Simulation summary

beta-Si3N4 (P63/m), V_N–C_N complex, 3-fold Si-coordinated N site (mean distance 1.73 Å) and 3-fold Si-coordinated N site (mean distance 1.74 Å), total magnetic moment 1 μB for q = -1 and 0 μB for q = -2, metastable configuration for q = -2
functional: r²SCAN
remark: the pair isn't bound at some charges
mass-weighted atomic displacement between the relaxed -1 and -2 charge states: 2.42 amu^½ Å
largest single-atom relaxation between charge states -1 and -2: 0.32 Å

HfZrO4 (Pc), Mg on Hf's site next to a vacancy of O, on the O site with 2 Hf + 1 Zr neighbours at a mean 2.11 Å, net spin 1 μB at charge -1 and 0 μB at charge -2, in a metastable form at charge -2
functional: HSE
mass-weighted atomic displacement between the relaxed -1 and -2 charge states: 2.50 amu^½ Å
largest single-atom relaxation between charge states -1 and -2: 0.17 Å

α-Al2O3 (R-3c), point defect Nb_Al, total spin moment of 0 μB in the +2 charge state and 1 μB in the +1 charge state
functional: HISS
mass-weighted atomic displacement between the relaxed +2 and +1 charge states: 1.15 amu^½ Å
largest single-atom relaxation between charge states +2 and +1: 0.11 Å

monoclinic ZrO2, point defect Sr_Zr, total spin moment of 1 μB in the +1 charge state and 0 μB in the 0 charge state
functional: r²SCAN
remark: the same atoms are lower as another defect
mass-weighted atomic displacement between the relaxed +1 and 0 charge states: 3.10 amu^½ Å
largest single-atom relaxation between charge states +1 and 0: 0.35 Å

4H-SiC, H_i–Si_C complex, cubic-like C lattice site (k), N↑ − N↓ = 0 at charge +1 and 1 at charge 0 (moments in μB), local-minimum but not lowest-energy structure at charge 0
functional: DD-r2SCAN
remark: one charge is never the lowest (negative U)
mass-weighted atomic displacement between the relaxed +1 and 0 charge states: 0.94 amu^½ Å
largest single-atom relaxation between charge states +1 and 0: 0.34 Å

monoclinic Ga2O3, point defect K_Ga, Ga sublattice position coordinated by 6 O atoms, mean separation 2.00 Å, total spin magnetization 0 μB (charge state 0), 1 μB (charge state -1)
functional: HISS
remark: one charge is never the lowest (negative U)
mass-weighted atomic displacement between the relaxed 0 and -1 charge states: 5.47 amu^½ Å
largest single-atom relaxation between charge states 0 and -1: 0.67 Å

zinc-blende GaAs (F-43m), Te on As's site next to a vacancy of Ga, net spin 1 μB at charge -1 and 0 μB at charge -2
functional: HSE
mass-weighted atomic displacement between the relaxed -1 and -2 charge states: 3.31 amu^½ Å
largest single-atom relaxation between charge states -1 and -2: 0.23 Å

alpha-quartz GeO2 (P3121), point defect V_Ge, total spin moment of 0 μB in the 0 charge state and 1 μB in the -1 charge state, with a metastable structure in the -1 charge state
functional: r²SCAN
remark: one charge is never the lowest (negative U)
mass-weighted atomic displacement between the relaxed 0 and -1 charge states: 6.67 amu^½ Å
largest single-atom relaxation between charge states 0 and -1: 0.41 Å